DFT results

Crystal; Symmetry; Case; Theory; Remark; Result
amorphous InGaZnO_x (In/Ga/Zn molar ratio 1/3/2); -; O atom (bonded to 1 In, 1 Ga and 2 Zn at 1.89 to 2.33 Å), quenched sample no. 2, free of defects; r2SCAN with semicore states; "such values missed their lab check; a learned potential made the glass; the sign means little, as η is near 1"; ¹⁷O quadrupolar coupling constant C_Q -3.73 MHz
*CoH(PF3)2 → *Co(PF3)2 + *H on CoSi2(111) (Si-terminated); -; -; r2SCAN+rVV10//rev-vdW-DF2; this method puts whole depositions too far uphill; reaction energy with each species adsorbed separately -0.39 eV
aqueous-phase reaction of H2O with Si(SiH3)2(OH)-SiH3 (Si cluster model) that breaks the Si-Si bond; -; extra explicit H2O: 6, medium: pure water, mechanism: associative; PBE0-D3(BJ)/SMD//B3LYP-D4; this method missed its lab check; "Gibbs free energy barrier at 25 °C (largest rise from the reactants or any preceding minimum) 87.7 kJ/mol; log10 of the Eyring rate constant per bond (s⁻¹) in pure water at 25 °C -2.6"
neutral Sr atom interacting with a neutral Sn atom in vacuum; -; lowest state found, positive when the dipole vector (− to +) points toward Sn; scalar-relativistic r2SCAN; -; "dipole at 1.3 Å internuclear separation -7.72 D; dipole at 1.4 Å internuclear separation -7.75 D; dipole at 1.5 Å internuclear separation -7.76 D; dipole at 1.6 Å internuclear separation -7.79 D; dipole at 1.8 Å internuclear separation -7.97 D; dipole at 2 Å internuclear separation -8.34 D"
polar orthorhombic (Pca21) Hf0.5Zr0.5O2 with Ca on 3.12% of the cation sites and compensating vacancies on 1.56% of the O sites; -; (001) film at 0% biaxial strain, one quasi-random Zr16Hf15CaO63 cell, uniform polarization reversal with oxygen crossing the cation planes, through Pbcm; r2SCAN+rVV10; -; "average volume per cation in the transition-state structure 32.92 Å3; calculated E_g (at the transition state) 3.79 eV"
gas-phase EI fragmentation pathway ZrFCl3 + e⁻ → ZrFCl2 + Cl⁺ + 2e⁻; -; -; B2GP-PLYP-D3(BJ)//ωB97X-D3(BJ); not checked against measurements; thermodynamic threshold energy at 0 K 17.86 eV
monoclinic IGZO; P2/m, No. 10; zinc–magnesium complex (Zn_Ga–Mg_Zn), Ga and Zn ordered in rows, charge 0, spin 1/2, about C1 symmetry, nucleus: Zn with 4 O at 1.94 to 1.99 Å, part of the defect, 2.54 Å from the atom with the most spin; DD-PBE0 on HSE06 geometries; -; "⁶⁷Zn quadrupolar coupling constant C_Q 6.02 MHz; atomic spin population (Voronoi partitioning) 0.007 electrons"
4-atom Sb cluster on α-SiO2(101) (cristobalite) with a surface F density of 4.9 nm⁻²; -; lowest-energy non-flat-lying structure; r2SCAN+rVV10; -; "minimum Sb–Sb distance within the cluster 2.82 angstrom; nearest-neighbour distance to surface F 3.60 angstrom; overall charge state of the cluster from Bader charge analysis 0.07 e; cluster-projected net spin moment, Hirshfeld scheme 0.0 μ_B; cluster adhesion energy referenced to the unrelaxed gas-phase cluster in its supported shape (positive means bound) 0.38 eV"
layered hexagonal Al0.75Sc0.25N alloyed with B (8.33% of the cation sublattice), flat layers imposed; -; on a wurtzite-phase (0001) template at +3% epitaxial strain, single quasirandom Al32Sc12B4N48 supercell; r2SCAN meta-GGA; not checked against measurements; total energy relative to the wurtzite-structure film 127.8 meV per formula unit
reaction CH2C(CH2)CHO* + O* → CH2C(CH2)CO* + OH* on the Ru(0001) surface; -; -; optB88-vdW//rev-vdW-DF2; the same calculation in rev-vdW-DF2 missed its lab check; activation energy relative to the separately adsorbed reactants 1.66 eV
gaseous Te2⁻; -; doublet, anion of: ditellurium; ωB97X-D3(BJ); -; "vibrational zero-point energy 0.016 eV; vibrational wavenumber in the harmonic approximation 251 cm⁻¹"
aqueous cleavage of the Si-O bond of SiF3-OSO2OH (a cluster model of SiO2 in sulfuric acid) by HF; -; plus 3 explicit H2O, etchant conc. 1 M, proceeding associatively; ωB97M-V/SMD//B3LYP-D4; "this method missed its lab check; the change with temperature is unreliable"; "Gibbs free energy barrier at 80 °C (largest rise from the reactants or any preceding minimum) 20.7 kJ/mol; log10 of the per-bond transition state theory rate in s⁻¹ at 80 °C in 1 M etchant 9.8"